* BN(0001) [P6_3/mmc] contacted by VIr3(111) [Pm-3m]: r²SCAN+rVV10 with HSE06 band edges (remark: this method failed a lab check: a barrier's change between two metals on one substrate) electron barrier height 3.56 eV, hole barrier height 1.96 eV
* Zr3Si2/Si(001) Schottky contact, with N segregated at the interface: r2SCAN interface energy per unit area 0.24 J m⁻²
* HfSn on β-Ga2O3(100): r2SCAN interface energy per unit area -2.70 J m⁻²
* Ni2Si/Si(110) Schottky contact, with B segregated at the interface: r²SCAN with HSE06 band edges (remark: this method failed its lab check) electron barrier height 0.69 eV, hole barrier height 0.43 eV
* RuSb2(110) [Pnnm]/ZnSe(110) [F-43m]: r²SCAN+rVV10 work of interfacial separation 0.52 J m⁻², minimum interfacial distance 2.67 Å, interfacial dipole -0.36 eV
* LaCu2(10-10) [P6/mmm]/Nb3S4(10-10) [P6_3/m]: r²SCAN+rVV10 work of interfacial separation 1.97 J m⁻², minimum interfacial distance 2.23 Å, contact potential difference (CPD) -1.04 eV
* ZrW2/H-terminated diamond(111) Schottky contact: r2SCAN interface energy per unit area 1.89 J m⁻²
* largely disordered Ba3Ta on amorphous ZrO2 with 4.5 O/nm² between them: r2SCAN (remark: a learned potential made the glass; this method failed its lab check) WF_eff 3.609 eV
* F-43m CdTe(110) on I4/m Ba2CaWO6(112): r²SCAN+rVV10 work of interfacial separation 0.70 J m⁻², minimum interfacial distance 2.17 Å, interfacial dipole 0.94 eV
* SrS2(112) [I4/mcm] contacted by Gd2BiO2(103) [I4/mmm]: r²SCAN+rVV10 with HSE06 band edges (remark: this method failed a lab check: a barrier's change between two metals on one substrate; 4f levels left out) electron barrier height 1.70 eV, hole barrier height 0.67 eV
* HfN(100) [Fm-3m]/Si(111) [Fd-3m]: r²SCAN+rVV10 minimum interfacial distance 2.72 Å
* Nb(110) [Im-3m]/Co2B(211) [I4/mcm]: r²SCAN+rVV10 work of interfacial separation 5.07 J m⁻², minimum interfacial distance 2.25 Å, contact potential difference (CPD) -0.30 eV